Relaxed structures from a DFT study of a Si dangling bond (backed by two Si and one Ge) near the interface of HfO2/SiO2 on Si0.75Ge0.25(001) strained to Si

They can include metastable forms and reference structures, such as a clean host or a free molecule. Learned potentials proposed many of the starting structures, and made any amorphous part.

A reaction's end (Ge22H6Hf33O130Si100), relaxed in r2SCAN:
291
Lattice="10.8885 0 0 0 10.8885 0 1.0626 -0.3853 38.1647" pbc="T T T"
O 2.844 2.768 0.081
O 8.312 8.139 0.129
Si 4.05 3.865 0.223
Si 9.478 9.274 0.2
Si 1.595 1.752 0.328
Si 2 7.062 0.294
Si 4.071 9.393 0.28
Si 7.206 6.984 0.401
Si 7.504 1.805 0.487
Si 9.144 3.575 0.485
Ge 2.829 0.06 1.542
Si 0.246 8.142 1.499
Si 8.517 0.055 1.635
Si 5.679 2.778 1.608
Si 3.072 5.51 1.638
Ge 5.59 8.184 1.629
Ge 8.305 5.393 1.733
Ge 0.068 2.758 1.765
Si 4.296 1.379 2.937
Ge 1.559 4.215 2.995
Si 9.81 6.794 2.961
Si 1.521 9.525 2.969
Ge 7.022 9.618 2.968
Si 6.917 4.095 3.134
Si 4.337 6.81 3.109
Si 9.768 1.297 3.175
Ge 8.404 8.164 4.346
Si 5.615 0.045 4.372
Ge 2.933 2.74 4.356
Si 8.347 2.717 4.426
Si 0.204 5.511 4.433
Si 2.913 8.203 4.369
Si 0.26 -0.042 4.469
Si 5.652 5.477 4.513
Si 1.59 1.371 5.802
Si 6.977 1.371 5.753
Si 4.259 4.109 5.784
Si 9.736 4.1 5.778
Si 7.043 6.835 5.822
Si 1.568 6.857 5.755
Si 9.742 9.523 5.774
Si 4.287 9.552 5.767
Ge 8.357 0.006 7.136
Ge 5.613 2.721 7.144
Si 2.968 0.046 7.164
Si 0.211 2.736 7.158
Ge 2.907 5.485 7.161
Si 8.411 5.476 7.169
Si 5.658 8.198 7.164
Ge 11.07 8.151 7.169
Si 9.737 1.374 8.525
Si 1.544 4.108 8.548
Ge 7 4.124 8.539
Si 4.317 6.823 8.544
Ge 1.571 9.571 8.54
Si 4.294 1.375 8.585
Si 9.725 6.802 8.599
Si 7.01 9.539 8.562
Si 5.691 0.032 9.933
Si 11.038 0.005 9.91
Ge 8.359 2.704 9.948
Si 2.95 2.796 9.901
Si 5.633 5.472 9.944
Si 8.361 8.185 9.944
Si 11.095 5.45 9.95
Ge 2.962 8.179 9.954
Si 1.554 1.398 11.133
Si 9.701 4.116 11.287
Si 1.562 6.809 11.327
Si 6.986 6.83 11.291
Si 4.373 9.565 11.288
Si 7.002 1.347 11.397
Si 4.311 4.116 11.358
Si 9.696 9.546 11.352
Ge 2.958 0.108 12.511
Ge 11.058 2.661 12.545
Si 2.976 5.536 12.703
Ge 8.331 5.474 12.7
Ge 5.681 8.193 12.75
Si 11.095 8.181 12.683
Si 8.336 -0.022 12.797
Si 5.661 2.734 12.766
Ge 1.563 4.074 13.886
Si 1.644 9.596 13.879
Si 4.287 1.332 14.079
Si 9.77 1.318 14.064
Si 9.744 6.848 14.081
Si 6.983 4.1 14.173
Si 4.235 6.912 14.188
Ge 7.035 9.524 14.351
Si 2.639 2.503 15.233
Si 10.92 5.211 15.236
Si 0.545 0.176 15.302
Si 8.716 2.963 15.326
Si 3.256 8.769 15.357
Si 5.053 10.417 15.403
Si 5.836 5.761 15.455
Si 8.253 7.834 15.628
O 1.568 1.376 15.745
O 9.819 4.099 15.802
O 7.061 6.753 15.894
H 0.801 5.82 16.341
O 3.066 3.304 16.58
O 8.195 2.178 16.664
O 11.188 10.246 16.71
H 5.291 -0.042 16.813
O 2.475 8.65 16.832
O 5.105 5.428 16.879
O 8.9 8.077 17.124
Si 1.273 9.364 17.685
O 6.48 3.552 18
Si 2.593 3.374 18.125
Si 7.865 2.721 18.154
O 1.072 3.975 18.241
O 10.04 5.912 18.162
Si 5.316 4.639 18.266
Si 9.786 7.5 18.364
O 11.218 8.252 18.386
O 9.227 3.476 18.649
O 2.684 1.895 18.745
O 3.832 4.209 18.793
Si 10.506 4.492 18.813
O 1.962 10.262 18.843
O 7.446 1.531 19.135
H 5.069 8.447 19.286
O 5.954 5.546 19.449
H 5.056 7.723 19.506
Si 2.066 0.755 19.691
O 8.998 7.739 19.79
O 0.567 1.28 20.055
O 6.67 10.109 20.146
Si 7.532 0.577 20.424
O 10.723 4.734 20.386
O 9.125 0.275 20.605
O 2.929 0.562 21.037
Si 6.377 5.167 20.973
Si 10.392 1.038 21.223
O 7.823 4.518 21.245
Si 9.177 7.988 21.387
Hf 5.973 8.793 21.425
O 5.269 4.136 21.593
O 6.355 6.645 21.666
O 7.072 1.243 21.812
O 3.255 5.755 21.824
O 10.342 8.951 21.761
Hf 9.712 4.463 21.996
O 10.034 2.419 22.071
O 4.145 8.23 22.117
O 9.303 6.576 22.236
O 7.822 8.559 22.192
O 2.832 3.135 22.323
O 1.541 7.69 22.31
Si 3.876 4.352 22.352
O 11.044 0.277 22.499
Si 2.999 7.17 22.552
O 5.385 10.274 22.717
Hf 3.135 1.022 22.955
O 11.286 4.817 23.308
Hf 0.68 9.226 23.29
Hf 7.561 6.628 23.491
O 2.567 9.949 23.455
Hf 6.563 0.842 23.688
O 4.888 1.952 23.74
O 1.581 1.807 23.902
O 3.828 4.585 24.01
O 6.459 4.994 23.978
Hf 10.425 1.53 24.125
O 8.85 4.854 24.107
O 8.401 1.969 24.17
O 3.324 7.178 24.223
O 5.869 7.592 24.223
Hf 1.833 3.82 24.338
Hf 4.437 9.173 24.266
O 11.449 7.816 24.821
Hf 10.415 6.023 24.897
O 8.714 7.439 24.946
O 10.623 10.587 24.893
O 6.21 10.132 25.04
O 3.705 0.332 25.212
Hf 7.494 3.593 25.171
Hf 5.028 5.903 25.152
O 10.986 3.066 25.42
O 1.364 5.468 25.636
O 6.567 1.657 25.7
Hf 4.529 2.186 25.879
O 2.705 3.002 26.063
O 5.578 3.996 26.09
Hf 2.146 7.304 26.17
O 3.702 8.763 26.177
O 6.69 6.252 26.489
O 3.748 6.008 26.674
O 8.59 9.754 26.679
O 9.771 5.98 26.77
Hf 6.805 -0.26 26.907
Hf 8.284 7.571 26.943
Hf 10.509 10.404 26.948
O 1.443 0.761 27.004
O 1.268 9.105 27.027
O 7.985 3.739 27.065
Hf 3.009 10.459 27.054
O 9.913 1.437 27.187
Hf 0.929 2.701 27.317
O 4.68 0.872 27.509
O 6.479 8.802 27.712
Hf 6.499 4.898 28.055
O 1.936 6.891 28.234
O 9.962 7.93 28.178
O 7.254 1.115 28.344
O 10.377 3.897 28.36
Hf 8.865 2.476 28.533
O 2.228 3.777 28.481
O 4.893 3.651 28.614
Hf 3.368 5.458 28.655
O 8.011 6.156 28.713
Hf 9.943 5.839 28.91
O 5.214 6.372 29.01
O 2.761 9.706 29.019
O 10.608 10.319 29.032
Hf 0.823 8.496 29.134
Hf 5.587 1.86 29.361
O 0.914 1.851 29.505
Hf 5.754 8.314 29.545
O 7.289 3.45 29.561
O 5.398 10.469 29.819
O 3.717 1.49 30.053
O 11.056 6.923 30.272
O 9.266 1.863 30.43
Hf 2.346 2.953 30.359
O 2.894 5.096 30.542
O 7.372 8.194 30.522
Hf 10.888 0.475 30.741
Hf 3.592 10.345 30.674
O 9.527 4.65 30.893
O 4.389 8.453 31.043
O 0.912 9.346 31.043
O 5.841 2.486 31.395
Hf 7.918 3.226 31.55
O 1.936 0.842 31.758
O 1.043 3.671 31.811
Si 10.564 4.487 32.112
Si 7.7 8.39 32.092
O 3.491 3.363 32.229
O 7.061 4.912 32.225
Hf 11.153 7.852 32.296
O 9.87 0.077 32.434
O 2.38 7.195 32.417
O 9.16 7.828 32.359
O 7.45 9.937 32.468
Hf 2.501 5.167 32.617
Si 4.822 2.583 32.67
O 7.796 1.69 32.787
O 11.222 5.797 32.779
O 6.487 7.575 32.905
O 3.2 9.821 32.855
O 4.252 1.1 33.043
Si 8.397 0.23 33.078
Si 2.738 0.46 33.146
O 4.712 5.927 33.094
Hf 4.042 7.935 33.113
O 9.742 3.57 33.21
Si 6.362 5.922 33.24
O 5.432 3.305 34.001
O 11.188 8.707 34.087
O 1.914 0.766 34.464
O 2.426 5.173 34.579
O 8.252 0.047 34.702
O 7.174 5.824 34.653
Si 9.965 3.419 34.872
O 3.404 7.589 34.972
O 11.494 2.871 35.208
O 8.775 2.491 35.413
O 9.626 4.899 35.413
O 9.248 7.456 35.394
O 3.476 2.531 35.48
Si 5.104 2.784 35.529
Si 10.748 8.123 35.518
Si 1.944 1.95 35.582
Si 8.478 6.046 35.609
Si 2.427 6.427 35.598
Si 7.793 1.223 35.71
O 6.18 1.549 35.665
O 11.809 6.958 35.881
O 5.44 3.78 36.779
O 10.809 9.2 36.766
O 1.85 1.263 37.047
O 2.839 5.855 37.068
O 7.865 5.972 37.113
O 8.116 0.759 37.215
H 5.787 9.582 37.238
H 10.707 3.628 37.334
O 4.02 7.91 37.969

A reaction's end (Ge22H6Hf33O130Si100), relaxed in r2SCAN:
291
Lattice="10.8885 0 0 0 10.8885 0 1.0626 -0.3853 38.1647" pbc="T T T"
O 2.839 2.763 0.08
O 8.307 8.133 0.128
Si 4.045 3.86 0.225
Si 9.473 9.269 0.202
Si 1.59 1.747 0.327
Si 1.994 7.055 0.293
Si 4.065 9.387 0.28
Si 7.201 6.979 0.402
Si 7.499 1.8 0.487
Si 9.139 3.569 0.486
Ge 2.822 0.054 1.541
Si 0.24 8.134 1.499
Si 8.51 0.049 1.635
Si 5.673 2.771 1.608
Si 3.065 5.503 1.639
Ge 5.583 8.178 1.63
Ge 8.298 5.386 1.733
Ge 0.062 2.751 1.764
Si 4.289 1.371 2.937
Ge 1.552 4.207 2.996
Si 9.804 6.786 2.961
Si 1.515 9.518 2.97
Ge 7.015 9.61 2.969
Si 6.91 4.087 3.134
Si 4.33 6.803 3.11
Si 9.761 1.29 3.175
Ge 8.397 8.155 4.347
Si 5.607 0.037 4.372
Ge 2.926 2.732 4.356
Si 8.34 2.709 4.427
Si 0.196 5.503 4.434
Si 2.906 8.195 4.369
Si 5.644 5.468 4.513
Si 0.252 10.838 4.469
Si 1.583 1.363 5.802
Si 6.969 1.363 5.754
Si 4.252 4.1 5.784
Si 9.728 4.091 5.779
Si 1.56 6.849 5.755
Si 7.036 6.826 5.822
Si 4.279 9.544 5.767
Si 9.735 9.514 5.774
Ge 8.348 -0.004 7.136
Ge 5.604 2.712 7.145
Si 2.959 0.037 7.165
Si 0.203 2.726 7.158
Ge 2.898 5.475 7.161
Si 8.403 5.467 7.17
Ge 11.062 8.142 7.171
Si 5.65 8.189 7.164
Si 9.729 1.363 8.524
Si 1.535 4.098 8.549
Ge 6.993 4.113 8.54
Si 4.31 6.813 8.543
Ge 1.563 9.561 8.542
Si 4.285 1.365 8.587
Si 9.716 6.793 8.6
Si 7.001 9.529 8.562
Si 5.682 0.022 9.934
Si 11.029 -0.004 9.91
Ge 8.351 2.69 9.949
Si 2.938 2.785 9.904
Si 5.624 5.46 9.943
Si 8.352 8.177 9.945
Si 11.085 5.438 9.951
Ge 2.955 8.167 9.953
Si 1.541 1.389 11.138
Si 9.693 4.1 11.288
Si 1.554 6.797 11.325
Si 6.975 6.819 11.288
Si 4.363 9.554 11.287
Si 6.995 1.333 11.399
Si 4.301 4.105 11.358
Si 9.687 9.538 11.354
Ge 2.946 0.094 12.51
Ge 11.045 2.648 12.558
Si 2.966 5.523 12.703
Ge 8.318 5.458 12.694
Ge 5.673 8.182 12.746
Si 11.089 8.172 12.679
Si 8.329 -0.033 12.805
Si 5.652 2.72 12.764
Ge 1.56 4.059 13.894
Si 1.633 9.587 13.882
Si 4.28 1.315 14.075
Si 9.754 1.31 14.084
Si 9.739 6.828 14.066
Si 6.968 4.09 14.171
Si 4.223 6.904 14.181
Ge 7.029 9.503 14.352
Si 2.64 2.487 15.238
Si 10.914 5.202 15.236
Si 0.537 0.167 15.311
Si 8.698 2.966 15.339
Si 5.818 5.752 15.449
Si 3.248 8.759 15.357
Si 5.047 10.402 15.401
Si 8.253 7.801 15.616
O 1.564 1.365 15.751
O 9.808 4.098 15.808
O 7.053 6.731 15.883
H 0.789 5.82 16.34
O 3.079 3.283 16.584
O 8.166 2.211 16.69
O 11.186 10.234 16.718
H 5.276 -0.048 16.808
O 2.472 8.64 16.833
O 5.082 5.433 16.873
O 8.921 8.006 17.108
H 7.997 -0.08 17.24
H 8.198 10.157 17.528
Si 1.274 9.354 17.691
O 6.501 3.621 18.036
Si 2.611 3.36 18.13
Si 7.858 2.751 18.186
O 1.086 3.951 18.245
O 10.062 5.884 18.181
Si 5.308 4.683 18.278
Si 9.799 7.469 18.367
O 11.221 8.239 18.392
O 9.247 3.454 18.68
O 2.705 1.883 18.755
O 3.836 4.209 18.8
Si 10.529 4.469 18.831
O 1.957 10.255 18.849
O 7.396 1.575 19.172
O 5.923 5.613 19.456
Si 2.071 0.747 19.695
O 8.999 7.726 19.786
O 0.574 1.282 20.058
O 6.654 10.096 20.143
Si 7.521 0.57 20.418
O 10.755 4.721 20.401
O 9.121 0.28 20.561
O 2.929 0.557 21.046
Si 6.38 5.206 20.96
Si 10.38 1.039 21.207
O 7.828 4.548 21.217
Si 9.193 7.991 21.38
Hf 5.994 8.816 21.471
O 5.286 4.165 21.593
O 6.38 6.673 21.675
O 10.368 8.952 21.727
O 7.09 1.206 21.831
O 3.249 5.758 21.82
Hf 9.709 4.465 21.989
O 4.146 8.234 22.044
O 10.017 2.419 22.058
O 9.318 6.584 22.241
O 7.855 8.581 22.206
O 2.857 3.137 22.324
Si 3.889 4.366 22.349
O 1.546 7.697 22.306
O 11.015 0.276 22.493
Si 3.01 7.185 22.527
O 5.381 10.285 22.741
Hf 3.151 1.031 22.953
O 11.285 4.811 23.305
Hf 0.684 9.232 23.277
Hf 7.575 6.641 23.493
O 2.573 9.953 23.453
Hf 6.576 0.847 23.711
O 4.904 1.961 23.752
O 1.582 1.81 23.882
O 3.835 4.602 24.006
O 6.466 5.011 23.976
Hf 10.426 1.537 24.114
O 8.853 4.864 24.107
O 8.403 1.985 24.175
O 3.341 7.206 24.203
O 5.875 7.617 24.204
Hf 1.841 3.824 24.327
Hf 4.431 9.191 24.286
O 11.456 7.826 24.814
Hf 10.424 6.03 24.89
O 8.725 7.453 24.947
O 10.628 10.599 24.891
Hf 5.034 5.922 25.141
O 6.214 10.141 25.057
O 3.711 0.335 25.214
Hf 7.497 3.608 25.172
O 10.996 3.069 25.414
O 1.374 5.477 25.622
O 6.577 1.667 25.716
Hf 4.538 2.196 25.886
O 2.711 3.006 26.052
O 5.582 4.01 26.085
Hf 2.148 7.313 26.165
O 3.709 8.768 26.188
O 6.695 6.265 26.481
O 3.753 6.02 26.664
O 8.595 9.765 26.684
O 9.783 5.989 26.765
Hf 6.81 -0.253 26.923
Hf 8.291 7.581 26.943
Hf 10.515 10.416 26.945
O 1.449 0.77 27.004
O 1.272 9.113 27.025
O 7.99 3.752 27.065
Hf 3.012 10.468 27.062
O 9.918 1.448 27.19
Hf 0.931 2.709 27.31
O 4.685 0.878 27.512
O 6.489 8.804 27.716
Hf 6.503 4.908 28.049
O 1.935 6.896 28.226
O 9.965 7.937 28.179
O 7.262 1.124 28.355
O 10.384 3.907 28.358
Hf 8.871 2.489 28.536
O 2.236 3.781 28.473
O 4.899 3.654 28.604
Hf 3.368 5.464 28.647
O 8.016 6.164 28.706
Hf 9.948 5.847 28.908
O 5.215 6.377 29.004
O 2.762 9.713 29.023
O 10.612 10.327 29.03
Hf 0.825 8.504 29.134
Hf 5.592 1.872 29.362
O 0.916 1.859 29.503
Hf 5.757 8.316 29.546
O 7.291 3.462 29.561
O 5.402 10.472 29.815
O 3.722 1.497 30.052
O 11.061 6.928 30.271
O 9.271 1.873 30.43
Hf 2.349 2.959 30.354
O 2.897 5.103 30.534
O 7.373 8.191 30.524
Hf 10.892 0.481 30.74
Hf 3.599 10.352 30.675
O 9.528 4.658 30.89
O 4.392 8.458 31.044
O 0.91 9.352 31.043
O 5.842 2.496 31.394
Hf 7.92 3.234 31.551
O 1.939 0.847 31.756
O 1.045 3.678 31.806
Si 10.566 4.494 32.109
Si 7.7 8.393 32.093
O 3.492 3.37 32.225
O 7.063 4.92 32.224
Hf 11.154 7.859 32.297
O 9.871 0.082 32.431
O 2.381 7.202 32.415
O 9.161 7.832 32.36
O 7.451 9.942 32.462
Hf 2.503 5.174 32.612
Si 4.822 2.591 32.669
O 7.796 1.695 32.783
O 11.223 5.803 32.777
O 6.488 7.581 32.91
O 3.203 9.827 32.855
O 4.253 1.107 33.039
Si 8.398 0.235 33.074
Si 2.739 0.465 33.144
O 4.712 5.932 33.091
Hf 4.042 7.94 33.116
O 9.743 3.575 33.206
Si 6.362 5.927 33.24
O 5.43 3.311 34.002
O 11.186 8.711 34.089
O 1.913 0.77 34.461
O 2.427 5.175 34.574
O 8.251 0.05 34.697
O 7.172 5.826 34.654
Si 9.965 3.422 34.869
O 3.403 7.589 34.972
O 11.493 2.874 35.205
O 8.774 2.492 35.408
O 9.625 4.901 35.411
O 9.246 7.456 35.393
O 3.475 2.532 35.478
Si 5.102 2.786 35.528
Si 10.746 8.124 35.518
Si 1.942 1.952 35.581
Si 8.476 6.047 35.61
Si 2.426 6.426 35.596
Si 7.792 1.224 35.707
O 6.179 1.551 35.66
O 11.807 6.958 35.877
O 5.437 3.778 36.781
O 10.806 9.197 36.769
O 1.846 1.262 37.044
O 2.834 5.851 37.065
O 7.863 5.969 37.112
O 8.114 0.759 37.211
H 5.782 9.575 37.239
H 10.7 3.621 37.333
O 4.014 7.903 37.969

A reaction's end (Ge22H6Hf33O130Si100), relaxed in r2SCAN:
291
Lattice="10.8885 0 0 0 10.8885 0 1.0626 -0.3853 38.1647" pbc="T T T"
O 2.839 2.763 0.08
O 8.307 8.134 0.128
Si 4.045 3.86 0.225
Si 9.473 9.269 0.202
Si 1.59 1.747 0.327
Si 1.994 7.055 0.293
Si 4.065 9.387 0.28
Si 7.201 6.979 0.402
Si 7.499 1.8 0.487
Si 9.138 3.569 0.486
Ge 2.822 0.054 1.541
Si 0.24 8.135 1.5
Si 8.51 0.049 1.635
Si 5.673 2.771 1.609
Si 3.065 5.503 1.639
Ge 5.583 8.178 1.63
Ge 8.298 5.387 1.734
Ge 0.062 2.751 1.765
Si 4.289 1.372 2.937
Ge 1.552 4.208 2.997
Si 9.804 6.786 2.961
Si 1.515 9.518 2.97
Ge 7.015 9.611 2.969
Si 6.91 4.088 3.135
Si 4.33 6.803 3.11
Si 9.761 1.29 3.175
Ge 8.397 8.155 4.347
Si 5.607 0.037 4.372
Ge 2.926 2.732 4.356
Si 8.339 2.709 4.428
Si 0.196 5.503 4.434
Si 2.906 8.196 4.369
Si 5.644 5.468 4.513
Si 0.252 10.839 4.469
Si 1.583 1.363 5.802
Si 6.969 1.363 5.754
Si 4.252 4.1 5.785
Si 9.728 4.092 5.779
Si 1.56 6.849 5.755
Si 7.036 6.826 5.822
Si 4.279 9.544 5.768
Si 9.735 9.514 5.774
Ge 8.348 -0.003 7.136
Ge 5.604 2.712 7.145
Si 2.96 0.037 7.165
Si 0.203 2.727 7.158
Ge 2.898 5.475 7.161
Si 8.403 5.467 7.171
Ge 11.062 8.142 7.171
Si 5.651 8.189 7.164
Si 9.729 1.363 8.524
Si 1.535 4.098 8.549
Ge 6.993 4.113 8.541
Si 4.31 6.813 8.543
Ge 1.563 9.562 8.542
Si 4.285 1.366 8.588
Si 9.716 6.793 8.6
Si 7.001 9.53 8.562
Si 5.682 0.022 9.934
Si 11.029 -0.004 9.911
Ge 8.351 2.69 9.949
Si 2.938 2.786 9.904
Si 5.624 5.461 9.943
Si 8.352 8.177 9.945
Si 11.085 5.439 9.951
Ge 2.955 8.167 9.953
Si 1.541 1.389 11.138
Si 9.693 4.101 11.289
Si 1.554 6.798 11.325
Si 6.975 6.82 11.288
Si 4.363 9.554 11.287
Si 6.995 1.334 11.399
Si 4.301 4.105 11.358
Si 9.688 9.538 11.354
Ge 2.946 0.095 12.51
Ge 11.045 2.649 12.558
Si 2.966 5.523 12.704
Ge 8.319 5.458 12.694
Ge 5.673 8.183 12.746
Si 11.089 8.172 12.679
Si 8.329 -0.033 12.806
Si 5.652 2.72 12.764
Ge 1.56 4.059 13.894
Si 1.633 9.587 13.883
Si 4.28 1.315 14.076
Si 9.754 1.31 14.084
Si 9.739 6.829 14.066
Si 6.968 4.09 14.171
Si 4.223 6.905 14.181
Ge 7.029 9.504 14.352
Si 2.64 2.487 15.238
Si 10.914 5.202 15.236
Si 0.537 0.167 15.311
Si 8.698 2.966 15.339
Si 5.818 5.752 15.449
Si 3.248 8.76 15.358
Si 5.048 10.402 15.401
Si 8.253 7.801 15.616
O 1.563 1.365 15.752
O 9.808 4.098 15.808
O 7.054 6.731 15.883
H 0.789 5.82 16.34
O 3.079 3.282 16.585
O 8.165 2.211 16.69
O 11.186 10.234 16.718
H 5.279 -0.048 16.808
O 2.472 8.641 16.834
O 5.082 5.434 16.873
O 8.921 8.006 17.108
H 8 -0.076 17.241
H 8.218 10.163 17.523
Si 1.274 9.353 17.691
O 6.502 3.622 18.036
Si 2.611 3.36 18.13
Si 7.857 2.751 18.186
O 1.086 3.951 18.245
O 10.061 5.884 18.181
Si 5.308 4.684 18.278
Si 9.8 7.469 18.368
O 11.221 8.239 18.392
O 9.247 3.454 18.68
O 2.705 1.883 18.756
O 3.836 4.209 18.8
Si 10.529 4.468 18.831
O 1.957 10.255 18.85
O 7.395 1.575 19.172
O 5.923 5.613 19.456
Si 2.071 0.746 19.695
O 9 7.725 19.786
O 0.574 1.282 20.059
O 6.653 10.096 20.143
Si 7.52 0.57 20.418
O 10.754 4.721 20.401
O 9.121 0.28 20.561
O 2.929 0.557 21.047
Si 6.38 5.206 20.961
Si 10.38 1.039 21.208
O 7.828 4.548 21.217
Si 9.193 7.991 21.38
Hf 5.994 8.816 21.472
O 5.286 4.165 21.593
O 6.379 6.673 21.675
O 10.367 8.952 21.728
O 7.09 1.206 21.831
O 3.249 5.758 21.82
Hf 9.709 4.465 21.989
O 4.146 8.234 22.044
O 10.016 2.419 22.058
O 9.318 6.584 22.241
O 7.855 8.581 22.206
O 2.857 3.137 22.324
Si 3.889 4.366 22.349
O 1.546 7.697 22.306
O 11.014 0.276 22.494
Si 3.01 7.185 22.527
O 5.381 10.285 22.742
Hf 3.15 1.031 22.954
O 11.285 4.812 23.305
Hf 0.684 9.232 23.278
Hf 7.575 6.641 23.493
O 2.573 9.953 23.453
Hf 6.576 0.847 23.711
O 4.903 1.961 23.752
O 1.581 1.81 23.882
O 3.835 4.602 24.007
O 6.465 5.011 23.976
Hf 10.426 1.537 24.114
O 8.853 4.864 24.107
O 8.403 1.985 24.175
O 3.34 7.206 24.204
O 5.874 7.617 24.204
Hf 1.841 3.824 24.328
Hf 4.43 9.191 24.286
O 11.456 7.826 24.814
Hf 10.424 6.03 24.891
O 8.725 7.453 24.948
O 10.628 10.599 24.892
Hf 5.034 5.922 25.142
O 6.214 10.141 25.057
O 3.711 0.335 25.215
Hf 7.497 3.608 25.172
O 10.995 3.069 25.414
O 1.374 5.477 25.623
O 6.577 1.667 25.716
Hf 4.538 2.196 25.886
O 2.711 3.006 26.052
O 5.581 4.01 26.086
Hf 2.148 7.313 26.165
O 3.708 8.768 26.189
O 6.695 6.265 26.481
O 3.752 6.02 26.665
O 8.595 9.765 26.685
O 9.783 5.989 26.765
Hf 6.81 -0.253 26.923
Hf 8.291 7.581 26.943
Hf 10.514 10.416 26.945
O 1.449 0.77 27.005
O 1.272 9.113 27.025
O 7.99 3.752 27.065
Hf 3.012 10.468 27.062
O 9.918 1.448 27.191
Hf 0.931 2.709 27.311
O 4.685 0.878 27.512
O 6.488 8.805 27.717
Hf 6.502 4.908 28.049
O 1.935 6.896 28.227
O 9.965 7.937 28.18
O 7.262 1.124 28.355
O 10.384 3.907 28.358
Hf 8.87 2.489 28.536
O 2.236 3.781 28.473
O 4.899 3.654 28.604
Hf 3.368 5.464 28.647
O 8.015 6.164 28.706
Hf 9.948 5.847 28.908
O 5.215 6.377 29.005
O 2.762 9.713 29.023
O 10.612 10.327 29.03
Hf 0.825 8.504 29.134
Hf 5.592 1.872 29.362
O 0.916 1.859 29.503
Hf 5.757 8.316 29.547
O 7.291 3.462 29.561
O 5.402 10.472 29.816
O 3.722 1.497 30.053
O 11.061 6.928 30.271
O 9.271 1.874 30.431
Hf 2.349 2.959 30.355
O 2.897 5.103 30.534
O 7.373 8.191 30.525
Hf 10.891 0.481 30.741
Hf 3.599 10.352 30.676
O 9.528 4.658 30.891
O 4.392 8.458 31.044
O 0.91 9.352 31.043
O 5.842 2.496 31.394
Hf 7.92 3.234 31.551
O 1.938 0.847 31.756
O 1.045 3.678 31.806
Si 10.566 4.494 32.109
Si 7.7 8.393 32.093
O 3.492 3.37 32.225
O 7.063 4.92 32.224
Hf 11.153 7.859 32.297
O 9.871 0.083 32.431
O 2.381 7.202 32.415
O 9.161 7.832 32.36
O 7.451 9.942 32.462
Hf 2.502 5.174 32.612
Si 4.822 2.591 32.669
O 7.796 1.695 32.783
O 11.223 5.803 32.777
O 6.488 7.581 32.91
O 3.203 9.827 32.855
O 4.252 1.107 33.039
Si 8.397 0.235 33.074
Si 2.739 0.466 33.144
O 4.712 5.932 33.091
Hf 4.042 7.94 33.116
O 9.743 3.575 33.207
Si 6.362 5.927 33.24
O 5.43 3.311 34.002
O 11.186 8.711 34.089
O 1.913 0.77 34.461
O 2.427 5.176 34.574
O 8.251 0.05 34.698
O 7.172 5.826 34.654
Si 9.965 3.422 34.869
O 3.403 7.589 34.972
O 11.493 2.874 35.205
O 8.774 2.493 35.409
O 9.625 4.901 35.411
O 9.246 7.456 35.394
O 3.475 2.532 35.478
Si 5.102 2.786 35.528
Si 10.746 8.124 35.519
Si 1.942 1.952 35.581
Si 8.476 6.047 35.61
Si 2.426 6.427 35.596
Si 7.792 1.224 35.707
O 6.179 1.552 35.66
O 11.807 6.958 35.877
O 5.437 3.778 36.782
O 10.806 9.197 36.769
O 1.846 1.262 37.044
O 2.834 5.851 37.065
O 7.863 5.969 37.112
O 8.114 0.759 37.211
H 5.781 9.575 37.239
H 10.7 3.621 37.334
O 4.013 7.904 37.969
